Calculated properties

| Formula | Space group | Case | Functional | Remark | Result |
|---|---|---|---|---|---|
| GePdSiY | Cmcm, no. 63 | - | GGA-PBEsol | - | enthalpy of formation -0.86 eV atom⁻¹ |
| As4BeSi2Zn | I-42m, no. 121 | - | r²SCAN | - | V/N 20.1 Å^3/atom |
| HfRuGa2 | Cmcm | - | r²SCAN | - | enthalpy of formation -0.48 eV atom⁻¹ |
| dinickel silicide | Pnma, no. 62 | (100)-plane biaxial strain: -1.5% | GGA-PBEsol | doubtful | elastic strain energy 4.777 meV atom⁻¹ |
| CuMn2NbO6 | R3, no. 146 | - | HSE12 | - | direction-averaged hole mass m_h (harmonic mean) 2.887 mₑ; G_Hill 46.85 GPa; VRH Young's modulus 125.4 GPa; highest spin magnetic moment among all atomic sites 4.415 μ_B; Poisson's ratio (Voigt–Reuss–Hill average) 0.338; longitudinal wave velocity of the polycrystalline aggregate 5.919 km/s |
| Cr4AgZnSe8 | F-43m | - | optPBE-vdW | - | computed band gap E_g 0.00 eV |
| C22H12N2O2S | P-1, no. 2 | under an applied pressure of 4 GPa | HSE06+D3(BJ) | doubtful | effective mass of electrons 3.55 mₑ |
| Cu7Sb | Fm-3m, no. 225 | - | SevenNet-0 (machine-learned potential) | - | V/N 13.3 Å^3/atom |
| Mo3Ti4 | C2/m, no. 12 | - | EAM (force field) | - | V/N 16.8 Å^3/atom |
| ScNb4 | C2/m | - | MACE-MPA-0 (machine-learned potential) | - | bulk modulus 123 GPa |
| AgNi4Sn | C2/m, no. 12 | - | SevenNet-0 (machine-learned potential) | - | G_Hill 32.41 GPa; VRH Young's modulus 90.14 GPa; Poisson's ratio (Voigt–Reuss–Hill average) 0.391; longitudinal wave velocity of the polycrystalline aggregate 4.378 km/s; aggregate shear-wave velocity V_S 1.856 km/s; Debye temperature (elastic) 261.9 K |
| Hf4S4Se6W | P3m1, no. 156 | - | vdW-DF3-opt1 | doubtful: the average over energy may be far from the value at the Fermi level itself, and can even change the other way | density of states N(E) averaged over approximately E_F ± 0.4 eV 0.218 states/eV per atom |
| BaNiP2V | I-4m2, no. 119 | (001)-plane biaxial strain: -2% | MACE-MPA-0 (machine-learned potential) | - | V/N 19.2 Å^3/atom |
| Cu2LuO4 | I4_1/a, no. 88 | +2% strain along the [001] axis, no transverse cell relaxation | GGA-PBEsol | - | net magnetization 0.12 μ_B/atom |
| N4SnY2Zn | I-42m, no. 121 | - | HSE | - | effective mass of electrons 0.24 mₑ |
| rock-salt tin telluride | Fm-3m, no. 225 | +1.5% axial strain in the [111] direction | r²SCAN | - | elastic strain energy 1.020 meV atom⁻¹; σ_uniaxial (tensile > 0) 0.620 GPa |